{"compound": "Co3Al3Si", "space_group": "R-3m", "method": "DFT (r2SCAN)", "root-mean-square Fermi velocity [10⁵ m/s]": 6.28, "plasma frequency along a [eV]": 5.49, "plasma frequency along b [eV]": 5.49, "plasma frequency along c [eV]": 5.37}
{"compound": "TiCoSi", "space_group": "Pnma", "method": "DFT (r2SCAN)", "root-mean-square Fermi velocity [10⁵ m/s]": 1.71, "plasma frequency along a [eV]": 1.58, "plasma frequency along b [eV]": 1.67, "plasma frequency along c [eV]": 1.68}
{"compound": "ZrCoSi", "space_group": "Pnma", "method": "DFT (r2SCAN)", "root-mean-square Fermi velocity [10⁵ m/s]": 2.08, "plasma frequency along a [eV]": 1.88, "plasma frequency along b [eV]": 1.80, "plasma frequency along c [eV]": 1.86}
{"compound": "Gd2MgIr2", "space_group": "P4/mbm", "method": "DFT (r2SCAN)", "root-mean-square Fermi velocity [10⁵ m/s]": 3.11, "plasma frequency along a [eV]": 2.43, "plasma frequency along b [eV]": 2.43, "plasma frequency along c [eV]": 2.14}